Q: What does DFT-r2SCAN give for Mg6NbO8 (space group Cmmm, No. 65)?
A: The shear modulus is 89 GPa and the Young's modulus is 226 GPa.

Q: What does DFT-r2SCAN give for the (110) surface plane of SrCo2Al9 (space group I41/amd, No. 141) (nonmagnetic calculation)?
A: The surface energy is 1.21 J/m2.

Task: estimate the DFT-r2SCAN result for Pd5Au2O8 (space group C2/m, No. 12).
Answer: magnetic moment 0.00 μB/atom

Q: What does MPB, on r²SCAN+rVV10 with the gap of HSE06 give for BiTaO4 (space group C2/c)?
A: The shortest wavelength at which a waveguide's dispersion is anomalous is 620 nm.

Task: estimate the Boltzmann equation in PET-MAD, on a structure that the potential relaxed and DFT didn't result for Ag3TaTe4 (space group P-43m, No. 215) (temperature: 300).
Answer: mean lattice thermal conductivity at 300 K by the Boltzmann equation in a learned potential 0.67 W/(m K), lattice thermal conductivity in its best direction at 300 K by the Boltzmann equation in a learned potential 0.67 W/(m K), lattice thermal conductivity in its worst direction at 300 K by the Boltzmann equation in a learned potential 0.67 W/(m K), ratio of the best direction's lattice thermal conductivity to the worst's at 300 K by the Boltzmann equation in a learned potential 1.00, mean lattice thermal conductivity with one isotope of each element at 300 K by the Boltzmann equation in a learned potential 0.67 W/(m K) and mean width of the phonons, as a share of their frequency, at 300 K by the Boltzmann equation in a learned potential 4.83 %

Task: estimate the DFT-HSE06 result for alpha-palladium(II) chloride (space group Pnnm, No. 58).
Answer: calculated band gap 2.42 eV

Q: What does perturbation theory (r²SCAN) give for Ga3SiAs3 (space group R3) (temperature: 300, bands: hse06, carriers: electrons, doping: 18)?
A: The electronic permittivity, as AMSET was given it is 12.0.

Task: estimate the r²SCANh, of the electrons alone, at long wavelengths result for LiMgNbO4 (space group Imma, No. 74).
Answer: birefringence 0.361 and refractive index 1.886

Q: What does DFT-r2SCAN give for CsZr4O4(AsO4)3 (space group P-42m, No. 111)?
A: The bulk modulus is 40 GPa.

Q: What does DFT-r2SCAN give for Na4Ga3Ge3O12Br (space group P-43n)?
A: The volume is 16.8 Å³/atom.

Task: estimate the DFT-r2SCAN result for LiMo2N3 (space group P63/mmc, No. 194).
Answer: formation energy -0.76 eV/atom

Task: estimate the Boltzmann transport with scattering in proportion to the density of states (r²SCAN's bands fitted to HSE06's, with spin-orbit coupling) result for BaSe2 (barium diselenide) (space group C2/c, No. 15) (temperature: 600, bands: hse06, doping: 19).
Answer: Seebeck coefficient with 10¹⁹ electrons per cm³ at 600 K, with scattering in proportion to the density of states -471 μV/K and Seebeck coefficient with 10¹⁹ holes per cm³ at 600 K, with scattering in proportion to the density of states 500 μV/K